According to RPBE ΔSCF on r2SCAN+rVV10 geometries, a Cl atom (in ClF; bonded to F, and to Pt of the surface) of reacted ClF3 (split into ClF (on Pt) and 2 × F (on Pt)) on bare Pt(111) slab (surface coverage 0.94 nm⁻²) (remark: not checked against measurements; other products may be lower) has a Cl 2p3/2 BE shift from Cl with 3 bonded F neighbors in ClF3 vapor (WF of the adsorbate-free surface added) of -7.51 eV.
According to HSE06 on r2SCAN geometries, a Zn atom (neighbours O at 1.92, 2.06 and 2.13 Å; H at 1.56 Å; nearest metal Ga at 2.93 Å; 1.56 Å from the defect) at interstitial H (charge -1; as H on metal; nearest metals Zn at 1.6 Å, In at 2.4 Å, Ga at 2.9 Å, In at 3.0 Å and In at 3.0 Å) in amorphous In-Ga-Zn-O (In:Ga:Zn = 4:1:1) (remark: such values missed their lab check; a learned potential made the glass; usually not the lowest form at this charge) has a nuclear quadrupole coupling constant C_Q of ⁶⁷Zn of -40.8 MHz and an electric field gradient asymmetry parameter of 0.40.
According to PBEsol on rescaled r2SCAN geometries, interstitial C diffusion in Ta4N5 (space group I4/m, #87) (via a kick-out step in which C replaces a lattice N atom) (remark: not checked against measurements) has a [001] migration barrier ΔE_mig without zero-point vibrational energy (ZPVE) of 2.92 eV and an activation energy for migration parallel to [001] including r2SCAN zero-point energy of 2.87 eV.
At the harmonic transition-state theory on optB88-vdW//rev-vdW-DF2 level, the reaction Ru(acac)2(CO)2* → Ru(acac)(CO)2* + acac* on Al-terminated RuAl(100) precovered with 4.3 C2H5 per nm² (1.61 nm² cell, acac: acetylacetonate) (remark: the same calculation in rev-vdW-DF2 missed its lab check on clean surfaces' barriers; any barrier to entering the layer is left out; only an estimate, as no saddle converged; may be too fast, as any rise to the separated fragments isn't counted) shows a log10 γ (reaction probability per gas-phase collision with the surface, no blocking by the layer, 300 °C) of 0.0.